{"formula": "BP (space group F-43m) doped with Ge to 2.7×10²¹ cm⁻³ (6.25% substitution of P)", "case": "periodic charge-neutral doping, pristine r2SCAN lattice constants, SOC not included", "xc": "TASK on r2SCAN geometries", "remark": "the same calculation in HSE06 missed its lab check", "calculated bandgap shift upon doping, measured between the host-like band edges [eV]": -0.167}
{"formula": "LaF₃(0001) slab", "case": "ligand transfer F* + AlCl(CH3)2 → Cl* + AlF(CH3)2, which hands Cl to a top La atom (originally bonded to 9 F; already with 2 Cl in place of as many F), A = 1.33 nm² per surface cell", "xc": "RPBE//r2SCAN+rVV10", "remark": "not checked against measurements", "initial-state adsorption energy E_ads (negative values indicate binding) [eV]": -0.53, "ΔE (separated reactants → separated products) [eV]": -0.11, "ΔE from separated reactants to adsorbed products, prior to desorption [eV]": -0.76, "product desorption energy [eV]": 0.65}
{"formula": "product complex of the gas-phase protolysis Rh(hfac)(CO)2 + HCl → RhCl(CO)2 + Hhfac", "case": "singlet; Hhfac: hexafluoroacetylacetone (enol), hfac: hexafluoroacetylacetonate", "xc": "PW6B95-D3(BJ)//ωB97X-D3(BJ)", "remark": "not checked against measurements", "enthalpy change from the free reactants at 298 K [kJ mol⁻¹]": -7.8}
{"formula": "single Ta atom on unsupported pristine trigonal-prismatic (1H) monolayer MoS₂ at 6% equibiaxial tensile strain", "case": "at the highest point of the minimum-energy path through the sheet", "xc": "r2SCAN+rVV10", "remark": "the top is a crossing of two electronic states", "atom–sheet distance, measured from the sheet's mid-plane [Å]": 1.11, "Bader charge of Ta [e]": 1.55, "m_Hirshfeld(Ta) [μ_B]": 0.04, "total spin moment of the cell [μ_B]": 1, "minimum Ta–S distance [Å]": 2.32, "minimum Ta–Mo distance [Å]": 2.59}
{"formula": "amorphous In-Ga-Zn oxide (In:Ga:Zn = 2:3:1)", "case": "O atom (bonded to 2 In and 1 Ga at 1.83 to 2.33 Å), defect-free, quenched sample 4", "xc": "HSE06 on r2SCAN geometries", "remark": "such values missed their lab check; a learned potential made the glass", "¹⁷O NMR quadrupolar coupling parameter C_Q [MHz]": 4.67}
{"formula": "Si0.5Ge0.5(100)-(2×1), with one H on each dimer atom", "case": "recoil ejection of Ge from the surface, kick along the outward normal to the Ge atom, which has 3 Ge-Ge and 1 Ge-Si bonds to the surface and lies 2.66 Å below the highest atom, 1.22 nm² cell at 0 K", "xc": "RPBE on r2SCAN geometries", "remark": "not checked against measurements", "ΔE for removal of neutral Ge to infinity (all atoms frozen) [eV]": 6.73}
{"formula": "Ta₄N₅", "sg": "I4/m, #87", "case": "substitutional nickel on the tantalum site", "xc": "DFT-r2SCAN", "Bader charge on Ni [e]": 0.80, "Ni site moment, m(Ni) [μ_B]": 0.9, "relaxation volume ΔV_rel [Å^3]": -0.6, "minimum Ni-N distance [Å]": 1.92}
{"formula": "amorphous indium-gallium oxide (1:5 In:Ga)", "case": "Ga atom (with a share of the trapped electrons; neighbours O at 1.89, 1.89 and 1.94 Å; nearest metal Ga at 2.49 Å; 4.55 Å from the defect) at an O vacancy holding one H (charge -1; as H on metal; the missing O was bonded to 3 Ga; nearest metals Ga at 1.6 Å, Ga at 1.8 Å, Ga at 2.5 Å, Ga at 3.4 Å and Ga at 3.6 Å)", "xc": "LAK ΔSCF on r2SCAN geometries", "remark": "not checked against measurements; a learned potential made the glass; metals trap two of the electrons, and in HSE06 such forms are almost never as stable as charge +1; without the cell's charged background, about 0.2 eV higher per unit of positive charge", "Ga 2p XPS binding energy shift vs. the mean over Ga atoms in the defect-free film [eV]": -0.52}